{"compound": "Cu", "space_group": "Fm-3m", "system": "periodically ordered alloy containing 1 Pb_Cu per 16 Cu lattice sites, neutral Cu15Pb cell, space group Im-3m", "method": "r²SCAN", "average lattice parameter a referred to the host unit cell [angstrom]": 3.665}
{"compound": "shorted MIM capacitor with a wurtzite Ga0.67Sc0.33N(0001) dielectric and Ir(111) electrodes", "system": "single-domain film of 8 cation layers, minority cations ordered in zigzag chains, sharp interfaces, fcc Ir electrodes strained to the film lattice", "method": "r²SCAN+rVV10", "remark": "not checked against measurements", "E⊥ in the film (normal to the film plane, negative if opposing P) [MV/cm]": 2.7}
{"compound": "ZnSe (space group F-43m) doped with 3.4×10²⁰ cm⁻³ Cl occupying 1.56% of the Se sublattice", "system": "neutral dopants in a periodic supercell, undoped r2SCAN lattice parameters, without SOC", "method": "r²SCAN", "remark": "the same calculation in HSE06 missed its lab check", "calculated carrier-induced bandgap shift at matched electron density (undoped host, uniform neutralising background) [eV]": -0.008, "blue shift of the absorption edge of the undoped host at the same electron concentration in jellium [eV]": 0.947, "optical effective mass of the undoped host with the same number of electrons added in a jellium background [m0]": 0.300, "bare plasma frequency ωp of the dopant-free host with equally many electrons in jellium [eV]": 1.26}
{"compound": "HfC", "space_group": "Fm-3m", "system": "fully relaxed (111)[11-2] shear deformation", "method": "PBEsol", "remark": "past the first instability in r2SCAN", "true shear stress at a shear strain of 42% [GPa]": 56.4, "true shear stress at a shear strain of 45.5% [GPa]": 55.8, "true shear stress at a shear strain of 49% [GPa]": 53.7}
{"compound": "Ni2Si", "space_group": "Pnma", "system": "Be on Ni's site, the lowest of the inequivalent sites, rich limits set by the pure elements or spontaneous vacancies, ignoring other compounds", "method": "optB86b-vdW on r²SCAN geometries", "remark": "not checked against measurements", "Be impurity formation energy in the Ni-rich limit, referenced to bulk Be [eV]": 0.84, "Be impurity formation energy in the Si-rich limit, referenced to bulk Be [eV]": 0.04}
{"compound": "dissociation of adsorbed SiH2CH3 into adsorbed SiHCH3 and H on Si/Ti-terminated C54 TiSi2(131) (a < b < c setting)", "method": "optB88-vdW//rev-vdW-DF2", "remark": "not checked against measurements", "ΔE_rxn (species adsorbed separately) [eV]": -0.05}
{"compound": "Zr(CH3O) adsorbed on a Si-terminated ZrSi2(021) slab (axes c < a < b)", "method": "rev-vdW-DF2", "minimum bond length from adsorbed-species zirconium to surface silicon [angstrom]": 2.67, "shortest Zr_ads–Zr_surf distance [angstrom]": 3.13, "r(C–H) within the adsorbate [angstrom]": 1.10, "r(Zr–O) within the adsorbate [angstrom]": 1.92, "r(C–O) within the adsorbate [angstrom]": 1.41}
{"compound": "BN", "space_group": "P63/mmc", "system": "hexagonal layered structure stretched along [10-10], all other stress components relaxed", "method": "r²SCAN+rVV10", "length of the most stretched B–N bond at 12.5% tensile strain [angstrom]": 1.632, "length of the most stretched B–N bond at 15% tensile strain [angstrom]": 1.688, "length of the most stretched B–N bond at 17.5% tensile strain [angstrom]": 1.756, "length of the most stretched B–N bond at 20% tensile strain [angstrom]": 1.830, "length of the most stretched B–N bond at 22.5% tensile strain [angstrom]": 1.919}
{"compound": "rutile TiO2", "space_group": "P42/mnm", "system": "F-Al pair (FO–AlTi), charge -1, spin 1/2, about C1 symmetry, nucleus: Ti with 6 O at 1.88 to 2.06 Å, 2.89 Å from the atom with the most spin", "method": "r²SCAN on HSE06 geometries", "remark": "hardly checked against measurements for such a metal; much of the isotropic part may be the PAW potential's error; the orbital term is left out, and may be large; in a test radical the isotropic part was over 25% off the all-electron value", "⁴⁷Ti Fermi contact term a_iso [MHz]": 0.46}
{"compound": "short-circuited W(110)/ZrO2(001)/W(110) capacitor with a polar Pca2_1 film", "system": "8 cation planes thick, bcc W strained to fit the film, abrupt single-domain model, polarization counted from cubic fluorite, with 1/2 H added for each outermost cation at its top interface", "method": "PBEsol on r²SCAN+rVV10 geometries", "remark": "not checked against measurements", "ferroelectric modulation of the two-interface mean electron barrier (P↑ minus P↓) [eV]": -0.08, "Eup − E_down per unit area [J/m^2]": -0.09}
{"compound": "amorphous Ga-Zn mixed oxide with a molar Ga-to-Zn ratio of 1:1", "system": "O atom (bonded to 1 Ga and 2 Zn; 2.86 Å from the defect) at interstitial H (charge -1; as H on metal; nearest metals Ga at 1.6 Å, Zn at 1.7 Å, Zn at 2.7 Å, Ga at 2.7 Å and Ga at 3.2 Å)", "method": "r²SCAN", "remark": "such values missed their lab check; a learned potential made the glass; usually not the lowest form at this charge; includes a lasting rearrangement of the glass", "C_Q(¹⁷O) [MHz]": 4.80, "quadrupolar asymmetry parameter ηQ": 0.55}
{"compound": "β-Si3N4(0001) functionalized with NH2 at 6.0/nm² and NH at 6.0/nm²", "system": "band of the scissor of NH2 bonded to Si (3 modes per cell) at the reacting site before the step N-H* + SiPh(OMe)3 → N-SiPh(OMe)2* + MeOH, simulation cell of 1.5 nm²", "method": "rev-vdW-DF2", "remark": "such values missed their lab check in r2SCAN+rVV10", "mean harmonic wavenumber weighted by IR intensity [cm⁻¹]": 1480}
{"compound": "amorphous In-Ga-Zn-O (In:Ga:Zn = 3:1:2)", "system": "Zn atom (bonded to 4 O and 1 H; to 4 O without the defect; 1.99 Å from the defect) at an O vacancy with one H 2.8 Å away (charge -1; as H on metal; the missing O was bonded to 1 In, 1 Ga and 2 Zn; the metals nearest to the vacant site are Ga at 1.5 Å, In at 1.8 Å, Zn at 2.7 Å, Zn at 2.9 Å and Zn at 3.0 Å)", "method": "r²SCAN", "remark": "such values missed their lab check; a learned potential made the glass; it may ionize in a larger cell; metals trap two of the electrons, and in HSE06 such forms are almost never as stable as charge +1; the sign means little, as η is near 1", "⁶⁷Zn C_Q [MHz]": 10.1, "quadrupolar asymmetry parameter ηQ": 0.95}
{"compound": "monoclinic ZrO2", "space_group": "P21/c", "system": "Ta-Cl pair (TaZr–ClO), charge 0, spin 1, on the O site with 3 Zr at a mean 2.09 Å, about C1 symmetry, nucleus: Ta with 6 O at 2.10 to 2.22 Å and 1 Cl at 2.36 Å, part of the defect and with the most spin", "method": "HSE06", "remark": "transition-metal guests' couplings missed their lab check; much of the isotropic part may be the PAW potential's error; the PAW potential made test molecules' isotropic parts too large; the orbital term is left out, and may be large; the isotropic part lacks core polarization; in a test radical the isotropic part was over 25% off the all-electron value", "smallest-magnitude principal value of the ¹⁸¹Ta hyperfine coupling tensor [MHz]": -333, "tantalum-181 hyperfine A-tensor principal value of intermediate magnitude [MHz]": -388, "principal ¹⁸¹Ta hyperfine coupling constant (largest in magnitude) [MHz]": -395}
{"compound": "rock-salt MgO", "system": "H-Ti pair (H_i–Ti_Mg), charge 0, C3v symmetry, atom: the defect's H, with 1 Ti, 3 Mg and 3 O as neighbours", "method": "r²SCAN", "largest principal self-force constant with all other atoms frozen [eV/Å²]": 15.3, "on-site force constant along the intermediate principal axis (all other atoms fixed) [eV/Å²]": 8.83, "smallest eigenvalue of the on-site force-constant matrix with all other atoms held fixed [eV/Å²]": 8.43, "ΔZPE (H − D, harmonic approximation) [meV]": 91}
{"compound": "amorphous Ga-Zn mixed oxide with a molar Ga-to-Zn ratio of 1:5", "system": "Zn atom (bonded to 4 O at 1.94 to 2.03 Å), no defects, quench #6", "method": "LAK on r²SCAN geometries", "remark": "such values missed their lab check; a learned potential made the glass", "⁶⁷Zn C_Q [MHz]": -16.8}
{"compound": "amorphous InGaZnO4", "system": "O atom (bonded to 3 In and 1 Ga; to 2 In and 1 Ga without the defect; 3.33 Å from the defect) at interstitial H (charge +1; as a hydroxyl; nearest metals Ga at 2.6 Å, In at 2.7 Å, In at 2.7 Å, Ga at 3.0 Å and Zn at 3.4 Å)", "method": "r²SCAN", "remark": "such values missed their lab check; a learned potential made the glass; includes a lasting rearrangement of the glass", "C_Q(¹⁷O) [MHz]": 3.58, "quadrupolar asymmetry parameter ηQ": 0.25}
{"compound": "SiH2Cl2(ads) → SiHCl2(ads) + H(ads) on Si-terminated PtSi(011), axes b < a < c, at an Cl precoverage of 6.3 nm⁻²", "system": "A = 1.58 nm²", "method": "r²SCAN+rVV10//rev-vdW-DF2", "remark": "not checked against measurements; the surface itself rearranges", "ΔE_rxn (species adsorbed separately) [eV]": 0.01}
{"compound": "alpha-Al2O3", "space_group": "R-3c", "system": "C on Al's site next to Cl on O's site, in its lowest form at each charge", "method": "r²SCAN", "remark": "the supercell may bias an open shell's anisotropy; not checked against measurements", "lowest eigenvalue of the elastic dipole tensor in charge state +1, with the Fermi level at the VBM (positive for lattice expansion) [eV]": 8.4, "intermediate principal value of the force dipole tensor (elastic dipole, positive for dilation of the crystal) in the +1 charge state, EF at the valence band top [eV]": 20.4, "maximum principal elastic dipole, charge +1, EF − E_VBM = 0 (positive for expansion) [eV]": 22.5}
{"compound": "NH2 on the (110) surface of molybdenum precovered with 3.6 PF3 species per nm²", "system": "A = 1.12 nm²", "method": "rev-vdW-DF2", "minimum bond length from adsorbed-species nitrogen to surface molybdenum [angstrom]": 2.16, "r(N–H) within the adsorbate [angstrom]": 1.03}
{"compound": "InAl7N8", "space_group": "Cm", "system": "Re on Al's site, an ordered alloy, on the 4b site with 4 N neighbours at a mean 1.90 Å, with chemical potentials relative to the elements of -0.07 eV for Re and -3.06 eV for Al", "method": "r²SCAN with HSE06 band edges", "remark": "an unsure finite-size correction; not checked against measurements", "ΔEf(q = +4) with the Fermi energy at the VBM [eV]": -2.58, "ΔEf(q = +3) with the Fermi energy at the VBM [eV]": -2.37, "ΔEf(q = -3) with the Fermi energy at the VBM [eV]": 17.46}
{"compound": "wurtzite ZnO", "system": "P replacing O (PO), μ_tot(q = +7) = 0 μB, μ_tot(q = +6) = 1 μB", "method": "HISS", "remark": "it has rearranged away from the named sites; the same atoms are lower as another defect; an unsure charge correction; one vibration describes it poorly; from an extrapolated curve; such barriers missed their lab check, and real ones can be far lower", "Marcus barrier for electron capture in charge state +7 [eV]": 0.18, "Marcus barrier for hole capture in charge state +6 [eV]": 0.02}
{"compound": "wurtzite AlN", "space_group": "P63mc", "system": "O-C pair (ON–CN), charge +1, spin 1/2, about C1 symmetry, nucleus: N with 4 Al at 1.89 to 1.91 Å, 3.0 Å from the atom with the most spin", "method": "DD-PBE0 on HSE06 geometries", "¹⁴N Fermi contact hyperfine constant [MHz]": 7.26, "¹⁴N anisotropic hyperfine constant b (A∥ = a + 2b) [MHz]": 3.56, "¹⁴N nuclear quadrupole coupling constant [MHz]": 0.40, "atomic spin population (Voronoi partitioning) [electrons]": 0.065}
{"compound": "the reaction HCl* → Cl* + H* on Al-terminated γ-TiAl(110) precovered with 11.0 Cl per nm²", "system": "1.37 nm² cell", "method": "r²SCAN+rVV10//rev-vdW-DF2", "remark": "the same calculation in rev-vdW-DF2 missed its lab check on clean surfaces' barriers; the surface itself rearranges; the layer rearranges into a lower form than its reference; the layer has a lower arrangement that the search missed; counts from the reactant's rearranged layer; the top may be too high, as its layer is in a higher form than the reactant's; may include a further rebuilding of the surface; the layer is metastable; the slab's lower magnetic state isn't used", "intrinsic activation energy of the surface step, from the adsorbed reactant [eV]": 2.24}